Calculated properties

crystal & symmetry & case & method & maximum dynamically screened moment of a d shell in the paramagnetic state [μ_B] & max. d-shell μ$_{inst}$ [μ_B] & quasiparticle mass renormalization \\
\hline
tetragonal ZrCo$_2$Ni$_4$ & I4/mmm & - & PBEsol+DMFT & 0.671 & 1.572 & 1.892 \\
orthorhombic HfVGe & Fmmm & - & PBEsol+DMFT & 0.225 & 1.859 & 1.220 \\
ZrTa$_2$WC$_4$ & - & (11$\bar{2}$0) surface slab, thickness ≈ 8 Å, V substituted for the outermost Ta & PBEsol+DMFT & 0.413 & 1.836 & 1.142 \\
ScZrNi4Ga2 & Amm2 & - & PBEsol+DMFT & 0.052 & 1.013 & 1.126 \\